Computed values

Formula  Case  Functional  Remark  Result
amorphous multicomponent oxide with In, Ga and Zn cations in a mole ratio of 3:1:1  O atom (bonded to 1 Ga and 2 Zn; 3.12 Å from the defect) at an O vacancy (charge 0; the missing O was bonded to 2 In and 2 Zn; nearest metals Zn at 1.6 Å, Zn at 1.8 Å, In at 1.8 Å, In at 2.5 Å and Zn at 3.7 Å)  r2SCAN  such values missed their lab check; a learned potential made the glass  nuclear quadrupole coupling constant C_Q of ¹⁷O 5.19 MHz; quadrupolar asymmetry parameter η$_Q$ 0.62
amorphous In-Ga-Zn oxide (In:Ga:Zn = 1:1:2)  O atom (bonded to 2 In and 2 Zn; 3.82 Å from the defect) at an O vacancy (charge 0; the missing O was bonded to 1 In and 2 Zn; nearest metals Zn at 1.6 Å, Zn at 1.6 Å, In at 2.1 Å, Zn at 2.8 Å and In at 3.0 Å)  r2SCAN  such values missed their lab check; a learned potential made the glass  nuclear quadrupole coupling constant C_Q of ¹⁷O 2.28 MHz; quadrupolar asymmetry parameter η$_Q$ 0.48
non-crystalline In-Zn oxide of metal composition In:Zn = 5:1  O atom (bonded to 4 In at 2.14 to 2.35 Å), quenched, defect-free, sample ID 7  r2SCAN with semicore states  such values missed their lab check; a learned potential made the glass  nuclear quadrupole coupling constant C_Q of ¹⁷O 3.52 MHz
non-crystalline In-Ga oxide of metal composition In:Ga = 1:2  O atom (bonded to 1 In and 2 Ga at 1.87 to 2.16 Å), quenched, defect-free, sample ID 8  r2SCAN with semicore states  such values missed their lab check; a learned potential made the glass  nuclear quadrupole coupling constant C_Q of ¹⁷O 4.88 MHz
amorphous multicomponent oxide with In, Ga and Zn cations in a mole ratio of 4:1:1  O atom (bonded to 2 In and 2 Zn; 3.41 Å from the defect) at an O vacancy with one H 4.2 Å away (charge -1; as H on metal; the missing O was bonded to 1 In and 2 Ga; the metals nearest to the vacant site are Zn at 1.7 Å, In at 1.8 Å, In at 2.3 Å, In at 2.4 Å and Ga at 3.5 Å)  r2SCAN  such values missed their lab check; a learned potential made the glass; metals trap two of the electrons, and in HSE06 such forms are almost never as stable as charge +1  nuclear quadrupole coupling constant C_Q of ¹⁷O 2.64 MHz; quadrupolar asymmetry parameter η$_Q$ 0.56
amorphous In-Ga-Zn oxide (In:Ga:Zn = 2:3:1)  O atom (bonded to 2 In and 2 Ga; 3.51 Å from the defect) at interstitial H (charge +1; as a hydroxyl; nearest metals Ga at 2.4 Å, Ga at 2.5 Å, Ga at 2.6 Å, In at 2.8 Å and Zn at 2.8 Å)  HSE06 on r2SCAN geometries  such values missed their lab check; a learned potential made the glass  nuclear quadrupole coupling constant C_Q of ¹⁷O 2.22 MHz
amorphous multicomponent oxide with In, Ga and Zn cations in a mole ratio of 5:1:3  O atom (bonded to 3 In and 1 Zn; 3.79 Å from the defect) at interstitial H (charge -1; as H on metal; nearest metals In at 1.8 Å, In at 2.0 Å, Zn at 2.5 Å, Zn at 2.7 Å and In at 2.9 Å)  r2SCAN  such values missed their lab check; a learned potential made the glass; usually not the lowest form at this charge  nuclear quadrupole coupling constant C_Q of ¹⁷O 2.47 MHz; quadrupolar asymmetry parameter η$_Q$ 0.74
amorphous multicomponent oxide with In, Ga and Zn cations in a mole ratio of 5:1:6  O atom (neighbours Zn at 1.90 Å (which has 3 O), Zn at 1.95 Å (4 O), Zn at 1.98 Å (4 O), Zn at 2.09 Å (4 O); 2.61 Å from the defect) at an O vacancy (charge +2; the missing O was bonded to 2 In and 2 Zn; nearest metals Zn at 2.1 Å, In at 2.2 Å, In at 2.6 Å, Zn at 2.8 Å and Zn at 3.1 Å)  LAK on r2SCAN geometries  such values missed their lab check; a learned potential made the glass  nuclear quadrupole coupling constant C_Q of ¹⁷O -2.02 MHz; quadrupolar asymmetry parameter η$_Q$ 0.10
amorphous multicomponent oxide with In, Ga and Zn cations in a mole ratio of 1:3:6  O atom (bonded to 1 Ga and 3 Zn; to 1 Ga and 2 Zn without the defect; 2.46 Å from the defect) at interstitial H (charge -1; as H on metal; nearest metals Zn at 1.7 Å, Ga at 1.7 Å, Zn at 2.5 Å, Zn at 2.9 Å and Zn at 3.1 Å)  LAK on r2SCAN geometries  such values missed their lab check; a learned potential made the glass; usually not the lowest form at this charge  nuclear quadrupole coupling constant C_Q of ¹⁷O 2.96 MHz
amorphous Ga-Zn oxide (Ga:Zn = 1:5)  O atom (bonded to 4 Zn; 3.57 Å from the defect) at interstitial H (charge +1; as a hydroxyl; nearest metals Zn at 2.4 Å, Zn at 2.5 Å, Zn at 2.6 Å, Zn at 2.6 Å and Ga at 2.8 Å)  r2SCAN  such values missed their lab check; a learned potential made the glass  nuclear quadrupole coupling constant C_Q of ¹⁷O -2.36 MHz; quadrupolar asymmetry parameter η$_Q$ 0.27
non-crystalline In-Zn oxide of metal composition In:Zn = 1:2  O atom (bonded to 2 In and 2 Zn; 3.13 Å from the defect) at an O vacancy holding two H (charge 0; as two H on metals; the missing O was bonded to 1 In and 3 Zn; nearest metals Zn at 1.9 Å, Zn at 2.0 Å, In at 2.1 Å, Zn at 2.7 Å and Zn at 2.9 Å)  LAK on r2SCAN geometries  such values missed their lab check; a learned potential made the glass  nuclear quadrupole coupling constant C_Q of ¹⁷O 2.93 MHz
glassy In$_2$O$_3$  O atom (bonded to 4 In; to 3 In without the defect; 3.42 Å from the defect) at an O vacancy (charge +2; the missing O was bonded to 3 In; nearest metals In at 2.1 Å, In at 2.2 Å, In at 2.4 Å, In at 2.8 Å and In at 3.3 Å)  LAK on r2SCAN geometries  such values missed their lab check; a learned potential made the glass  nuclear quadrupole coupling constant C_Q of ¹⁷O 2.85 MHz